Calculated properties

compound  case  functional  remark  result
low-density amorphous InGaZnO4 (5.53 g/cm³)  In atom (with a share of the trapped electrons; neighbours O at 2.17, 2.20, 2.25, 2.31 and 2.39 Å; nearest metal In at 3.14 Å; 1.89 Å from the defect) at an O vacancy (charge 0; the missing O was bonded to 2 In and 1 Zn; nearest metals In at 1.6 Å, In at 1.9 Å, Zn at 3.4 Å, Zn at 3.4 Å and Zn at 3.5 Å)  LAK on r2SCAN geometries  such values missed their lab check, which had only other elements; a learned potential made the glass  indium-115 quadrupolar coupling C_Q -117 MHz; electric field gradient asymmetry parameter 0.74
amorphous mixed oxide of indium, gallium and zinc in the atomic proportions 5:1:3  In atom (bonded to 5 O and 1 H; to 5 O without the defect; 2.06 Å from the defect) at interstitial H (charge -1; as H on metal; nearest metals In at 1.8 Å, In at 2.1 Å, Zn at 2.3 Å, In at 3.2 Å and In at 3.3 Å)  LAK on r2SCAN geometries  such values missed their lab check, which had only other elements; a learned potential made the glass; usually not the lowest form at this charge; includes a lasting rearrangement of the glass  indium-115 quadrupolar coupling C_Q -132 MHz
amorphous In-Zn oxide (In:Zn = 5:1)  In atom (bonded to 6 O at 2.16 to 2.35 Å), defect-free, quenched sample 2  r2SCAN with semicore states  such values missed their lab check, which had only other elements; a learned potential made the glass  indium-115 quadrupolar coupling C_Q 158 MHz
amorphous mixed oxide of indium, gallium and zinc in the atomic proportions 1:1:4  In atom (bonded to 6 O at 2.13 to 2.36 Å), quenched structure 4, no defects  HSE06 on r2SCAN geometries  such values missed their lab check, which had only other elements; a learned potential made the glass  indium-115 quadrupolar coupling C_Q -205 MHz
amorphous mixed oxide of indium, gallium and zinc in the atomic proportions 10:1:1  In atom (with a share of the trapped electrons; neighbours O at 2.21, 2.22, 2.22 and 2.29 Å; nearest metal Zn at 3.04 Å; 1.96 Å from the defect) at an O vacancy (charge 0; the missing O was bonded to 3 In; nearest metals In at 2.0 Å, In at 2.1 Å, In at 2.3 Å, In at 2.9 Å and Zn at 3.2 Å)  LAK on r2SCAN geometries  such values missed their lab check, which had only other elements; a learned potential made the glass; it may ionize in a larger cell  indium-115 quadrupolar coupling C_Q 170 MHz; electric field gradient asymmetry parameter 0.84
amorphous mixed oxide of indium, gallium and zinc in the atomic proportions 3:1:1  In atom (bonded to 5 O; 3.63 Å from the defect) at an O vacancy holding two H (charge +2; as one H on metal and a hydroxyl; the missing O was bonded to 2 In and 2 Zn; nearest metals In at 2.0 Å, Zn at 2.2 Å, In at 2.4 Å, Zn at 2.7 Å and Zn at 3.1 Å)  HSE06 on r2SCAN geometries  such values missed their lab check, which had only other elements; a learned potential made the glass  indium-115 quadrupolar coupling C_Q -170 MHz
a-InGaO (In:Ga = 3:1)  In atom (bonded to 5 O; to 6 O without the defect; 3.69 Å from the defect) at an O vacancy (charge 0; the missing O was bonded to 2 In and 1 Ga; nearest metals Ga at 1.6 Å, In at 2.2 Å, In at 2.6 Å, Ga at 3.0 Å and In at 3.6 Å)  LAK on r2SCAN geometries  such values missed their lab check, which had only other elements; a learned potential made the glass  indium-115 quadrupolar coupling C_Q 288 MHz
a-InZnO (In:Zn = 2:1)  In atom (bonded to 5 O; 3.09 Å from the defect) at interstitial H (charge -1; as a hydroxyl; nearest metals In at 2.5 Å, In at 2.8 Å, In at 2.8 Å, In at 3.1 Å and In at 3.4 Å)  HSE06 on r2SCAN geometries  such values missed their lab check, which had only other elements; a learned potential made the glass; metals trap two of the electrons, and in HSE06 such forms are almost never as stable as charge +1; includes a lasting rearrangement of the glass  indium-115 quadrupolar coupling C_Q -195 MHz
amorphous mixed oxide of indium, gallium and zinc in the atomic proportions 4:1:1  In atom (bonded to 5 O and 1 H; to 5 O without the defect; 1.91 Å from the defect) at interstitial H (charge -1; as H on metal; nearest metals In at 1.8 Å, In at 1.9 Å, Zn at 3.1 Å, In at 3.3 Å and Ga at 3.3 Å)  HSE06 on r2SCAN geometries  such values missed their lab check, which had only other elements; a learned potential made the glass; usually not the lowest form at this charge  indium-115 quadrupolar coupling C_Q 180 MHz
amorphous mixed oxide of indium, gallium and zinc in the atomic proportions 3:1:2  In atom (neighbours O at 2.10, 2.20, 2.23, 2.24 and 2.25 Å; H at 1.96 Å; nearest metal Zn at 3.08 Å; 1.96 Å from the defect) at an O vacancy holding one H (charge -1; as H on metal; the missing O was bonded to 3 In; nearest metals In at 1.5 Å, In at 2.2 Å, Ga at 2.5 Å, In at 2.7 Å and In at 3.5 Å)  LAK on r2SCAN geometries  such values missed their lab check, which had only other elements; a learned potential made the glass; it may ionize in a larger cell; metals trap two of the electrons, and in HSE06 such forms are almost never as stable as charge +1; includes a lasting rearrangement of the glass  indium-115 quadrupolar coupling C_Q -154 MHz; electric field gradient asymmetry parameter 0.41
amorphous In-Zn oxide (In:Zn = 1:5)  In atom (bonded to 5 O; 3.35 Å from the defect) at an O vacancy (charge 0; the missing O was bonded to 4 Zn; nearest metals Zn at 1.5 Å, Zn at 1.8 Å, Zn at 2.0 Å, Zn at 2.4 Å and Zn at 3.2 Å)  r2SCAN meta-GGA  such values missed their lab check, which had only other elements; a learned potential made the glass  indium-115 quadrupolar coupling C_Q 125 MHz; electric field gradient asymmetry parameter 0.46
a-InZnO (In:Zn = 1:1)  In atom (neighbours O at 2.11, 2.15, 2.26 and 2.28 Å; H at 1.76 Å; nearest metal Zn at 3.00 Å; 1.76 Å from the defect) at an O vacancy holding one H (charge +1; as H on metal; the missing O was bonded to 3 In and 1 Zn; nearest metals In at 2.0 Å, In at 2.3 Å, In at 2.5 Å, Zn at 2.6 Å and Zn at 2.6 Å)  r2SCAN meta-GGA  such values missed their lab check, which had only other elements; a learned potential made the glass  indium-115 quadrupolar coupling C_Q -259 MHz; electric field gradient asymmetry parameter 0.51
amorphous mixed oxide of indium, gallium and zinc in the atomic proportions 1:1:2  In atom (bonded to 5 O; 3.77 Å from the defect) at an O vacancy holding one H (charge -1; as H on metal; the missing O was bonded to 3 In and 1 Zn; nearest metals Zn at 1.9 Å, In at 2.2 Å, In at 2.6 Å, In at 3.1 Å and Zn at 3.7 Å)  r2SCAN meta-GGA  such values missed their lab check, which had only other elements; a learned potential made the glass; metals trap two of the electrons, and in HSE06 such forms are almost never as stable as charge +1; includes a lasting rearrangement of the glass  indium-115 quadrupolar coupling C_Q 256 MHz; electric field gradient asymmetry parameter 0.08
amorphous mixed oxide of indium, gallium and zinc in the atomic proportions 1:4:1  In atom (bonded to 5 O; 4.00 Å from the defect) at an O vacancy holding one H (charge +1; as H on metal; the missing O was bonded to 3 Ga; nearest metals Ga at 1.8 Å, Ga at 2.0 Å, Ga at 2.1 Å, Ga at 2.8 Å and Ga at 3.4 Å)  HSE06 on r2SCAN geometries  such values missed their lab check, which had only other elements; a learned potential made the glass  indium-115 quadrupolar coupling C_Q -295 MHz
amorphous mixed oxide of indium, gallium and zinc in the atomic proportions 4:2:3  In atom (bonded to 5 O; 3.40 Å from the defect) at interstitial H (charge -1; as a hydroxyl; nearest metals Ga at 2.2 Å, Zn at 2.2 Å, Ga at 2.5 Å, Zn at 2.6 Å and In at 3.1 Å)  LAK on r2SCAN geometries  such values missed their lab check, which had only other elements; a learned potential made the glass; metals trap two of the electrons, and in HSE06 such forms are almost never as stable as charge +1; includes a lasting rearrangement of the glass  indium-115 quadrupolar coupling C_Q -292 MHz
amorphous In-Ga-Zn oxide (In:Ga:Zn = 1:3:2)  In atom (bonded to 6 O; 3.85 Å from the defect) at an O vacancy holding two H (charge 0; as two H on metals; the missing O was bonded to 1 Ga and 3 Zn; nearest metals Ga at 1.8 Å, Zn at 2.0 Å, Zn at 2.2 Å, Zn at 2.2 Å and Ga at 3.0 Å)  HSE06 on r2SCAN geometries  such values missed their lab check, which had only other elements; a learned potential made the glass; the sign means little, as η is near 1  indium-115 quadrupolar coupling C_Q -298 MHz